Ti at the Cu(111)‖3C-SiC(111) coincidence interface, SiC being Si-terminated, Γ = 1/0.72 atoms/nm², 13:9 interface supercell, twisted by 13.9°, SiC lattice strained -1.4% and -1.4%
functional: RPBE
remark: not checked against measurements; an idealized interface, with no sites tried inside the SiC
minimum segregation energy over all sites, relative to a substitutional site in bulk Cu (negative if bound): -0.88 eV

GaP, interstitial H, charge 0, spin 1/2, about C3v symmetry, nucleus: Ga with 4 P at 2.35 to 2.38 Å and 1 H at 2.53 Å, 3.9 Å from the atom with the most spin, mean of 3 alike
functional: PBEsol on HSE06 geometries
remark: this charge is never the stable one; the isotropic part lacks core polarization
isotropic hyperfine parameter a(⁶⁹Ga): 229 MHz
⁶⁹Ga anisotropic hyperfine parameter b (A∥ = a + 2b): 6.72 MHz

amorphous InGaZnO4 surface with an OH density of 6.9 nm⁻², reaction O-[C3H9Si]* + Hf(NMe2)4 → O-Hf(NMe2)3* + [C3H9Si]NMe2 (Hf(NMe2)4 = tetrakis(dimethylamido)hafnium) at a full inhibitor layer of (dimethylamino)trimethylsilane (bound by SiMe3(NMe2) + H* → SiC3H9* + C2H7N; 3.4 per nm²), cell footprint 1.16 nm², gas pressure set to 10 Pa
functional: transition-state theory on HSE06-D3(BJ)//r²SCAN+rVV10
remark: not checked against measurements; from a constrained structure, not a true saddle; one patch of a glass that a learned potential made; the slab has a lower form; with estimated vibrations
log10(r_net / s⁻¹) per site at 150 °C, competing reactions neglected: -33.7
log10(r_net / s⁻¹) per site at 250 °C, competing reactions neglected: -28.4
log10(r_net / s⁻¹) per site at 350 °C, competing reactions neglected: -24.7

monoclinic ZrO2, vacant Zr site, charge -1, spin 1/2, about C1 symmetry, nucleus: Zr with 7 O at 2.03 to 2.29 Å, 3.13 Å from the atom with the most spin
functional: PBEsol on HSE06 geometries
remark: the state is in doubt; the isotropic part is numerically unsure by about 3 MHz; the isotropic part lacks core polarization
⁹¹Zr isotropic hyperfine coupling constant: 4.04 MHz

amorphous SiO2 with 4.1 OH per nm², tetrakis(dimethylamido)zirconium adsorbed on a full inhibitor layer of acetic acid (bound by AcOH + OH* → C2H3O2* + H2O; 3.4 per nm²), less one molecule per cell,, 1.45 nm² cell
functional: r²SCAN+rVV10
remark: one patch of a glass that a learned potential made; the slab has a lower form
d_min(Zr_molecule–O_inhibitor): 2.38 Å
precursor Zr height above the top non-hydrogen atom of the undisturbed layer: 0.3 Å
adsorbate net charge from Bader analysis: 0.06 e

Si0.5Ge0.5(100)-2×1 with one H saturating the dangling bond of each dimer atom, etch step (*Si)2Ge(OH)2 + H2O(g) → (*Si)Ge(OH)3 + *SiH (H2O breaking the Ge-Si back bond; once the site has reacted with 1 H2O), Ge site, starting coordination 2 O (1.79, 1.80 Å) + 2 Si (2.40, 2.41 Å), rupture of the 2.41 Å bond, lateral cell area 1.22 nm²
functional: r²SCAN+rVV10
remark: this method missed its lab check on barriers; one random arrangement of the alloy
activation energy from the adsorbed state: 1.71 eV
barrier height relative to the separated reactants: 1.19 eV
activation energy of the reverse reaction: 1.24 eV

amorphous HfO2 surface with an OH density of 6.7 nm⁻², reaction PH2(tBu) → C4H10P* + H* (by P-H scission, with the H going to the surface's O; PH2(tBu) = (tert-butyl)phosphine), surface cell area 1.19 nm²
functional: rev-vdW-DF2//r²SCAN+rVV10
remark: r2SCAN+rVV10 missed its lab check on barriers; one patch of a glass that a learned potential made; other bonds change too
activation barrier from the adsorbed state: 1.08 eV
TS energy relative to separated reactants: 0.20 eV

4H polytype of SiC (P6₃mc) in which arsenic occupies 0.781% of the silicon sites (3.8×10²⁰ dopants per cm³), periodic array of neutral dopants, site beside 4 C (quasi-cubic), at the undoped r2SCAN lattice, site symmetry 3m
functional: DFT (r2SCAN)
remark: not checked against measurements; another form is close in energy, and other methods may prefer it
average bond length around As: 1.927 Å
smallest interatomic separation between As and its nearest neighbors (NN): 1.927 Å
longest As nearest-neighbor bond length: 1.928 Å
As off-center displacement: 0.01 Å
average bond length of the replaced host atom before doping: 1.885 Å
average relative lattice constant change expected on relaxing the supercell: 0.035 %

the gas-phase dissociative ionization e⁻ + ZrCl3(NEtMe) → ZrCl3 + NEtMe⁺ (rearranged) + 2 e⁻
functional: ωB97M-V//ωB97X-D3(BJ)
remark: not checked against measurements
thermodynamic threshold energy at 0 K: 9.02 eV

monoclinic Ga2O3, substitutional Cu on the Ga site, charge -1, spin 1/2, on the Ga site with 6 O at a mean 2.00 Å, about C1 symmetry, nucleus: O with 2 Ga at 1.80 to 1.88 Å and 1 Cu at 2.08 Å, 2.08 Å from the atom with the most spin
functional: DD-PBE0 on HSE06 geometries
a_iso(¹⁷O): -9.77 MHz
A_dip(¹⁷O) (A∥ = A_iso + 2A_dip): -4.06 MHz
nuclear quadrupole coupling constant of ¹⁷O: -4.66 MHz
Voronoi spin population of the atom: 0.017 electrons

NH2/H-terminated Si(100)-(2×1) (one of each per dimer, all NH2 on the same side of the dimer row), reaction NH2* + aniline → NHPh* + NH3 (surface group's replacement), cell area 1.18 nm²
functional: r²SCAN+rVV10
remark: not checked against measurements
E_ads before reaction (negative = bound): -0.63 eV
energy of reaction ΔEr (reactants and products both separated): -0.22 eV
reaction energy at the best site found, after byproduct desorption and relative to the separated reactants: -0.32 eV
reaction energy ΔE from non-interacting reactants to adsorbed products, desorption not included: -0.59 eV
volatile by-product desorption energy: 0.37 eV

the gas-phase addition MoO2Cl2 + HI → MoO(OH)Cl2I
functional: PBE0-D3(BJ)//ωB97X-D3(BJ)
remark: not checked against measurements
enthalpy barrier at 298 K with respect to the free reactants on the singlet potential energy surface: 49.1 kJ/mol

CH3CH(CH)NC(CH3)O* → CH3CH(C)NC(CH3)O* + H* on Co(0001)
functional: harmonic transition-state theory on r²SCAN+rVV10//rev-vdW-DF2
remark: the same calculation in rev-vdW-DF2 missed its lab check on barriers
log10(kf/s⁻¹) at 200 °C: 7.4
log10(kf/s⁻¹) at 300 °C: 8.5
log10(kf/s⁻¹) at 400 °C: 9.2
log10 of the reverse rate constant in s⁻¹ at 300 °C, per site at unit coverages: 8.4

polar orthorhombic (Pca21) ZrO2 with Ti on 6.25% of the cation sites, (111) film at +1% biaxial strain, one quasi-random Zr30Ti2O64 cell, uniform polarization reversal with oxygen crossing the cation planes, through Pbcm
functional: r²SCAN+rVV10
remark: not checked against measurements
ferroelectric switching energy barrier: 132.7 meV per formula unit
ΔE between final and initial polarization states, E_final − E_initial, with dopants kept on their original sites: 2.5 meV per formula unit
spontaneous polarization Ps (half the switched charge along c): 71.1 μC/cm²
OOP spontaneous polarization: 41.0 μC/cm²

In-alloyed layered hexagonal AlN (buckling fixed at zero) with an overall In cation fraction of 25% and doped and undoped layers alternating along the c axis, fully relaxed Al36In12N48 supercell
functional: DFT (r2SCAN)
remark: not checked against measurements
energy above the wurtzite phase: 391.4 meV per formula unit

the reaction SiFI3* → SiI3* + F* on Si-terminated C49-TiSi2(021) (axes a < c < b)
functional: harmonic transition-state theory on rev-vdW-DF2
remark: this method missed its lab check on barriers; the path may rise further; only an estimate, as no saddle converged
log10(kf/s⁻¹) at 200 °C: 13.0
log10(kf/s⁻¹) at 300 °C: 13.1
log10(kf/s⁻¹) at 400 °C: 13.1
log10 of the fraction of gas-phase collisions with the surface that lead to reaction at 300 °C: -0.2

methyl-terminated OSG (SiCOH) with Me/Si = 1.0 (Si22C22O33H66 cell), reaction Si-O + H2 → Si-H + H-O of one molecule with one Si-O bond, one representative site, d(Si–O) = 1.63 Å, ∠Si–O–Si = 148°, attacked Si bound to 3 O + 1 C, leaving O to 2 Si
functional: PBE0-D3(BJ) on r²SCAN+rVV10 geometries
remark: barely checked against measurements; the glass is a bond-switching model; probably about 0.2 eV too low, to judge by coupled cluster on molecules
TS energy (relative to the isolated molecule and bare glass): 2.63 eV
activation energy relative to the molecule's lowest-energy state next to the bond: 2.64 eV

SnCl4(ads) on clean Ir(111), intact molecule, surface coverage 0.98 nm^-2
functional: r²SCAN+rVV10
remark: partly dissociated, with a bond stretched by over 18%; at best metastable, as a reacted form is lower in r2SCAN+rVV10
substrate deformation energy E_def,sub: 0.21 eV
energy cost of distorting the adsorbate from its free geometry to its adsorbed geometry: 5.83 eV
ΔE_int of the deformed adsorbate and slab: -9.24 eV
ΔEc,nl on adsorption (nonlocal dispersion term): -0.91 eV
adsorption ΔZPE: 0.00 eV
highest harmonic wavenumber of the adsorbate: 281 cm^-1

H_O in a-InGaO (In:Ga = 3:1), averaged over 3 sites coordinated by 1 In and 2 Ga, EF at the CBM, referenced to ½O2 and ½H2
functional: hybrid DFT (HSE06)
remark: a learned potential made the glass; not checked against measurements
defect formation energy, q = +1: 3.02 eV

substitutional Cu on the Si sublattice at the (211) twin boundary in C11b MoSi2, solute coverage of one atom per 0.85 nm²
functional: DFT-PBEsol
remark: not checked against measurements
lowest segregation energy, referenced to a substitutional site in bulk MoSi2 (negative values favour segregation): -0.87 eV

non-crystalline In-Ga oxide of metal composition In:Ga = 1:2, In atom (bonded to 6 O; 3.30 Å from the defect) at an O vacancy (charge +2; the missing O was bonded to 1 In and 2 Ga; nearest metals In at 1.9 Å, Ga at 2.0 Å, Ga at 2.1 Å, In at 3.3 Å and In at 3.4 Å)
functional: DFT (r2SCAN)
remark: not checked against measurements; a learned potential made the glass; includes a lasting rearrangement of the glass; without the cell's charged background, about 0.2 eV higher per unit of positive charge; with the core hole its sign may differ
initial-state chemical shift of the In 1s binding energy from its mean in the defect-free film: 0.55 eV
defect-induced initial-state shift in the In 1s binding energy of the same atom: 0.50 eV

gas-phase bond cleavage in SiHBrI2⁻ yielding SiBrI2 + H⁻
functional: ωB97M-V//ωB97X-D3(BJ)
remark: not checked against measurements
dissociation energy (T = 0 K): 4.21 eV

6-atom Sn nanocluster on Ru(0001) with O occupying 25% of the hcp hollows in a (2×2) superstructure, adsorbed without reacting with the surface
functional: r²SCAN+rVV10
remark: this method missed its lab check; a larger cell may hold a lower, longer shape; the slab's magnetism may be an artefact
energy of the heaped or upright form less the flat-lying form: 0.95 eV

CH2CH* → C2H2* + H* on the Mo/N-terminated β-Mo2N(001) surface
functional: optB88-vdW//rev-vdW-DF2
remark: not checked against measurements
ΔEr (each adsorbed species calculated separately): 0.00 eV